Simulation summary

| compound | symmetry | method | remark | CBM effective mass [mₑ] |
|---|---|---|---|---|
| GeSb2Se2Te2 | R3m | LDA | doubtful: the gap is so narrow that the bands may be inverted | 0.11 |